Simulation summary

DFT (r2SCAN) predicts that C5 Zr6 (space group C2/c, No. 15) has an average volume per atom of 14.3 Å^3/atom.

DFT (r2SCAN) predicts that Al6 Ge2 Pd1 (space group P-62m, No. 189) has an average volume per atom of 16.7 Å^3/atom.

r2SCAN+rVV10 gives Br1 H2 I3 Pu2 (space group P3m1, No. 156) an average volume per atom of 26.6 Å^3/atom.

DFT (r2SCAN) gives Hg3 Os1 Sc4 (space group P4/mmm, No. 123) an average volume per atom of 20.1 Å^3/atom.